Calculated properties

| compound | space group | case | theory | remark | result |
|---|---|---|---|---|---|
| CH2CCHN* → CH2CCN* + H* step on the (101) face of Al/Cu-terminated θ-CuAl2 | - | - | optB88-vdW//rev-vdW-DF2 | the same calculation in rev-vdW-DF2 missed its lab check; the surface itself rearranges | forward barrier E<sub>a</sub>,fwd, referenced to the adsorbed reactant 1.42 eV |
| amorphous InGaZnO4 of low density (4.75 g/cm³) | - | O atom (bonded to 2 Ga and 1 Zn; to 1 Ga and 2 Zn without the defect; 2.49 Å from the defect) at an O vacancy (charge 0; the missing O was bonded to 2 In and 1 Ga; nearest metals Ga at 1.4 Å, In at 2.0 Å, In at 2.0 Å, Ga at 3.1 Å and Zn at 3.1 Å) | r²SCAN | not checked against measurements; a learned potential made the glass; with the core hole its sign may differ | O 1s XPS binding energy shift (initial-state approximation) referenced to the mean of all O sites in the defect-free film -0.65 eV; initial-state O 1s core-level binding energy shift relative to the same atom in the defect-free structure 0.18 eV |
| In-Ga-Zn oxide (amorphous, 3:2:1 metal atomic ratio) | - | In atom (neighbours O at 2.03, 2.07, 2.14, 2.14 and 2.31 Å; nearest metal In at 3.02 Å; 2.53 Å from the defect) at an O vacancy with one H 3.1 Å away (charge 0; as H on metal; the missing O was bonded to 2 In and 2 Ga; the metals nearest to the vacant site are Zn at 2.2 Å, In at 2.2 Å, In at 2.3 Å, In at 2.5 Å and Ga at 3.6 Å) | r²SCAN | not checked against measurements; a learned potential made the glass; it may ionize in a larger cell; this method's Ga and In couplings were 30 to 70% too small in two measured radicals; the isotropic part lacks core polarization; this form is never the stable one in HSE06 | Fermi contact term for ¹¹⁵In 246 MHz; smallest-magnitude principal value of the ¹¹⁵In hyperfine tensor 244 MHz; ¹¹⁵In HFCC (intermediate-magnitude principal component) 244 MHz; largest-magnitude principal value of the ¹¹⁵In hyperfine tensor 250 MHz |
| amorphous In-Ga mixed oxide with a molar In-to-Ga ratio of 3:1 | - | O atom (bonded to 3 In and 1 Ga; 3.78 Å from the defect) at an O vacancy holding two H (charge 0; as two H on metals; the missing O was bonded to 3 In and 1 Ga; nearest metals In at 2.1 Å, Ga at 2.2 Å, In at 2.3 Å, In at 2.4 Å and In at 3.3 Å) | r²SCAN | not checked against measurements; a learned potential made the glass; with the core hole its sign may differ | O 1s XPS binding energy shift (initial-state approximation) referenced to the mean of all O sites in the defect-free film -0.15 eV; initial-state O 1s core-level binding energy shift relative to the same atom in the defect-free structure -0.04 eV |
| originally adsorbate-free Ge(100) with buckled dimer rows in p(2×2) order, with 12.5 N nm⁻² added by adsorption | - | reaction 1/2 N2(g) → N(surface), 1.28 nm² slab cell | HSE06//r2SCAN+rVV10 | r2SCAN+rVV10 missed its lab check on metals; a rebuilt layer, which a real surface needn't reach | avg. reaction energy, zero to current coverage 0.19 eV; average ΔE of reaction over the coverage range from 9.4 per nm² to the present coverage 0.03 eV |
| amorphous In-Ga mixed oxide with a molar In-to-Ga ratio of 1:2 | - | Ga atom (bonded to 4 O; to 5 O without the defect; 1.97 Å from the defect) at an O vacancy with two H 3.5 and 4.1 Å away (charge 0; as two H on metals; the missing O was bonded to 1 In and 2 Ga; the metals nearest to the vacant site are Ga at 2.0 Å, In at 2.0 Å, Ga at 2.3 Å, In at 3.0 Å and In at 3.5 Å) | HSE06 on r2SCAN geometries | such values missed their lab check; a learned potential made the glass | C_Q(⁷¹Ga) 32.1 MHz |
| vapor-phase ligand metathesis of Al(CH<sub>3</sub>)<sub>2</sub>Cl with BCl<sub>3</sub> giving Al(CH<sub>3</sub>)Cl<sub>2</sub> and BCl<sub>2</sub>CH<sub>3</sub> | - | - | ωB97X-D3(BJ) | - | singlet TS entropy relative to isolated reactants (T = 298 K, p = 1 bar) -180.5 J/(mol K); ZPE contribution to ΔH‡ relative to the separated reactants on the singlet surface 4.7 kJ mol⁻¹ |
| elementary step MoF<sub>5</sub>* → MoF<sub>4</sub>* + F* on Mo<sub>3</sub>Si(110) (Si termination) with N(CH<sub>3</sub>)<sub>2</sub> pre-adsorbed at 3.0 per nm² | - | slab cell with a surface area of 1.35 nm² | r2SCAN+rVV10//rev-vdW-DF2 | the same calculation in rev-vdW-DF2 missed its lab check on clean surfaces' barriers; the layer rearranges into a higher form than its reference, and a lower one may exist | forward barrier E<sub>a</sub>,fwd, referenced to the adsorbed reactant 0.48 eV; E<sub>a</sub>,app (from the gas-phase reactant) -2.45 eV; ΔE<sub>a</sub>,app (covered − clean), with gas-phase reference states 0.45 eV |
| Ru(0001) (clean) | - | band of the antisymmetric C-H stretch of CH3 bonded to Ru and Si (2 modes per cell) at the reacting site before the step Cl* + SiMe3* → SiMe3Cl (earlier: SiMe3Cl dissociates at its bond to Cl), 1.0 nm² per periodic cell | GGA-PBEsol | not checked against measurements | absolute IR intensity A per cell (E-field perpendicular to the surface) 0.1 km/mol |
| intermediate in the aqueous cleavage of the Si-C bond of Si(OH)3-CF3 (a cluster model of a low-k film, as made or after a plasma) by water | - | 3 further explicit waters, in pure water, associative path; at this point: adduct | B3LYP-D4/C-PCM | - | length of the Si–C bond to the leaving group 1.977 Å |
| gaseous PCl2(NHtBu) | - | name: (tert-butylamino)dichlorophosphine | binary-encounter-Bethe (BEB) theory on G0W0 levels//ωB97X-D3(BJ) | not checked against measurements | total electron impact ionisation cross-section at 70 eV 24.1 Å²; total electron impact ionisation cross-section at 100 eV 23.2 Å²; total electron impact ionisation cross-section at 200 eV 18.1 Å²; total electron impact ionisation cross-section at 500 eV 10.4 Å²; total electron impact ionisation cross-section at 1000 eV 6.27 Å² |
| hydroxyl-covered β-Ga<sub>2</sub>O<sub>3</sub>(010) slab with 5.8 terminal and 5.8 bridging OH per nm² of surface | - | Cl atom (in AlCl2; bonded to Al, and to Ga of the surface; accepting an H bond from O) of the adsorbed product of the step O-H* + AlCl3 → O-AlCl2* + HCl, at a coverage of 0.73/nm² | PBEsol ΔSCF on r2SCAN+rVV10 geometries | its lab check passed, but had no case like this; the product may have lower forms | E<sub>B</sub>(Cl 2p3/2) (adsorbate-free surface E<sub>vac</sub> = 0, calibrated to one experimental line) 203.98 eV |
| amorphous In-Ga-Zn oxide (In:Ga:Zn = 3:1:1) | - | Zn atom (bonded to 4 O; to 5 O without the defect; 2.59 Å from the defect) at an O vacancy (charge 0; the missing O was bonded to 2 In, 1 Ga and 1 Zn; nearest metals Ga at 1.4 Å, In at 2.0 Å, In at 2.2 Å, Zn at 2.6 Å and Ga at 3.2 Å) | r²SCAN | such values missed their lab check; a learned potential made the glass; it may ionize in a larger cell | ⁶⁷Zn NQCC (C_Q) -27.5 MHz; quadrupolar asymmetry 0.48 |
| monoclinic O<sub>2</sub>Zr | - | Y<sub>Zr</sub>-Mg<sub>Zr</sub> associate, charge -1, atom: Mg with 7 O at 2.04 to 2.30 Å, part of the defect | PBEsol ΔSCF on r2SCAN geometries | such values missed their lab check, which had only other elements; the frozen core may make Mg's shifts 10 to 20% too large | Mg 2p core-level shift with respect to Mg_Zr in the -2 charge state 0.34 eV |
| H-terminated Si<sub>0.5</sub>Ge<sub>0.5</sub>(100)-(2×1) with one H per dimer atom | - | etch step (*GeH)(*Si)2SiH + HF(g) → (*Si)2SiHF + *GeH2 (HF breaking the Si-Ge dimer bond), silicon atom with starting bonds of 1.49 Å to hydrogen, 2.35 and 2.36 Å to silicon and 2.46 Å to germanium, losing the 2.46 Å bond, 1.22 nm² simulation cell | HSE06-D3(BJ)//r2SCAN+rVV10 | not checked against measurements; one random arrangement of the alloy | E<sub>ads</sub> of the reactant (negative if bound) -0.20 eV |
| Mo-doped Zn<sub>2</sub>SnO<sub>4</sub> (P<sub>4122</sub>), 6.25% Mo_Zn, 1.5×10²¹ cm⁻³ | - | neutral dopants periodically arranged on sites with 6-fold oxygen coordination, undoped lattice constants from r2SCAN, SOC omitted | TASK on r2SCAN geometries | not checked against measurements | Fermi level position above the CBM (pristine host, same electron density, compensating jellium) 1.301 eV |
| h-BN | #194 | Mg<sub>B</sub>-C<sub>N</sub> associate, 0 charge state, lattice parameters fixed at experimental values | r²SCAN | such values missed their lab check, which had only other elements | B 1s E<sub>B</sub>(defective) − E<sub>B</sub>(pristine) in the initial-state picture for an atom 2.1 Å from the defect centre -0.55 eV; B 1s E<sub>B</sub>(defective) − E<sub>B</sub>(pristine) in the initial-state picture for an atom 2.2 Å from the defect centre -0.66 eV; initial-state B 1s ΔBE referenced to the defect-free host (1 atom, distance to defect center 2.7 Å, algebraic minimum over 2 nonequivalent sites at that distance) -0.83 eV; B 1s BE(defective) − BE(pristine), initial state only, single atom, higher-valued of 2 kinds of site at 2.7 Å from the defect centre -0.75 eV; initial-state B 1s ΔBE referenced to the defect-free host (1 atom, distance to defect center 3.0 Å, algebraic minimum over 2 nonequivalent sites at that distance) -0.55 eV; B 1s BE(defective) − BE(pristine), initial state only, single atom, higher-valued of 2 kinds of site at 3.0 Å from the defect centre -0.39 eV |
| hydroxylated (001) face of monoclinic-phase HfO<sub>2</sub> bearing 7.6 bridging OH groups per square nanometer | - | surface Hf atom (bonded to 6 O and H; 1.1 Å below the adsorbate-free surface's top heavy atom) beside reacted B2H6 (rearranged), at a coverage of 0.95/nm² | HSE06 ΔSCF on r2SCAN+rVV10 geometries | its lab check passed, but had no case like this; its calibration, in a metal, may not carry over; other products may be lower; less sure for a transition metal in a compound | E<sub>B</sub>(Hf 4f7/2) (adsorbate-free surface E<sub>vac</sub> = 0, calibrated to one experimental line) 21.68 eV |
| Al(CH3)2Cl adsorbed on Al/Ni-terminated NiAl(110) precovered with 3.2 CH2CHCH2 per nm² | - | 0.94 nm² cell | rev-vdW-DF2 | this method missed its lab check on clean surfaces | adsorption energy, with more negative values meaning stronger binding -1.12 eV; weakening of adsorption relative to the clean surface (positive if weaker) 0.04 eV |
| lone Pd adatom on a coherently strained 2 ML Pd overlayer on W(110) | - | - | transition-state theory on RPBE with r2SCAN+rVV10's prefactor | not checked against measurements; the added element's arrangement is assumed | adatom hop rate per path along the easy diffusion direction at 25 °C 620000 s⁻¹; adatom hop rate per path along the easy diffusion direction at 100 °C 1.3e+07 s⁻¹; adatom hop rate per path along the easy diffusion direction at 250 °C 4.5e+08 s⁻¹; adatom hop rate per path along the easy diffusion direction at 400 °C 3.2e+09 s⁻¹ |
| β-Si3N4(0001) with 6.0 OH and 6.0 NH per nm² | - | ordered monolayer of the aminosilane C15H35NOSi (O-H* + R-SiMe2(NMe2) → O-SiMe2R* + HNMe2, R = 11-hydroxyundecyl), 2 molecules per nm², 1 per cell | optB88-vdW on rev-vdW-DF2 geometries | this kind of calculation missed its lab check; such changes were mostly too negative | coating-induced vacuum level shift without band bending -1.58 eV |
| diamond cubic Si | - | Si<sub>i</sub> defect, spin state with total moment 0 μB for defect charge +2 and 1 μB for defect charge +1 | r²SCAN | one charge is never the lowest (negative U); such values missed their lab check | relaxation energy in charge state +2, from the equilibrium geometry of charge state +1 0.35 eV; Huang–Rhys factor in charge state +2, starting from the geometry of charge state +1 17; effective phonon frequency ħΩ for charge state +2 in the +2/+1 configuration coordinate diagram 20 meV; effective phonon frequency ħΩ for charge state +1 in the +2/+1 configuration coordinate diagram 18 meV |
| amorphous In-Ga-Zn oxide (In:Ga:Zn = 1:1:2) | - | O atom (neighbours Zn at 1.96 Å (which has 4 O), Zn at 2.04 Å (4 O), In at 2.15 Å (6 O), In at 2.15 Å (5 O)), defect-free, quenched sample 6, 1 eV broadening, energy scale calibrated to ZnO's measured peak | r2SCAN with half a core hole | such values missed their lab check; a learned potential made the glass | onset energy of the oxygen K-edge NEXAFS spectrum at the 0.25 Mb level 531.36 eV; normalized first moment of the O K-edge XAS spectrum over 528–548 eV 538.86 eV; location of the 1st of 5 maxima in the O K-edge absorption cross-section 532.8 eV; absorption peak position E<sub>peak</sub> at the O K edge (peak 2 of 5) 538.3 eV; O K-edge XANES peak position (peak 3 of 5) 541.2 eV; oxygen K-edge absorption peak energy (4th of 5 peaks) 543.3 eV |
| amorphous In-Ga-Zn oxide (In:Ga:Zn = 1:4:1) | - | Ga atom (bonded to 4 O; 2.33 Å from the defect) at interstitial H (charge -1; as a hydroxyl; nearest metals Ga at 2.3 Å, Zn at 2.6 Å, Ga at 2.6 Å, In at 2.8 Å and Zn at 2.9 Å) | LAK on r2SCAN geometries | such values missed their lab check; a learned potential made the glass; metals trap two of the electrons, and in HSE06 such forms are almost never as stable as charge +1; includes a lasting rearrangement of the glass | C_Q(⁷¹Ga) 27.0 MHz |